Formula & Theory & Remark & Al–V pair migration energy along [1$\bar{2}$10] (Ru sites) [eV] & Al–V pair migration energy along [10$\bar{1}$$\bar{2}$] (Ru sites) [eV] \\
\hline
Al diffusion along the (10-11)[1-210] symmetric tilt grain boundary in hcp Ru & GGA-PBEsol & the same calculation in r2SCAN missed its lab check & 1.98 & 2.63 \\